Calculated properties

SnO (tin(II) oxide) (space group Pbca) | DD-r2SCANH with spin-orbit coupling | DD-r²SCANH direct–fundamental gap difference E_g,dir − E_g: 0.12 eV
RbKO (space group Pnma) | DD-r2SCANH with spin-orbit coupling | DD-r²SCANH direct–fundamental gap difference E_g,dir − E_g: 0.00 eV
AlV2BO8 (space group C2) | DD-r2SCANH | DD-r²SCANH direct–fundamental gap difference E_g,dir − E_g: 0.21 eV
AgAsF6 (silver(I) hexafluoroarsenate) (space group R-3m) | DD-r2SCANH with spin-orbit coupling | DD-r²SCANH direct–fundamental gap difference E_g,dir − E_g: 0.01 eV
LiF (lithium fluoride) (space group Pm-3n) | DD-r2SCANH | DD-r²SCANH direct–fundamental gap difference E_g,dir − E_g: 0.00 eV
orthorhombic potassium calcium trichloride | DD-r2SCANH | DD-r²SCANH direct–fundamental gap difference E_g,dir − E_g: 0.00 eV
ordered Ca3W0.5Mo0.5O6 (space group R-3) | DD-r2SCANH with spin-orbit coupling | DD-r²SCANH direct–fundamental gap difference E_g,dir − E_g: 0.00 eV
perovskite potassium trifluoromagnesate (space group Pm-3m) | DD-r2SCANH | DD-r²SCANH direct–fundamental gap difference E_g,dir − E_g: 0.28 eV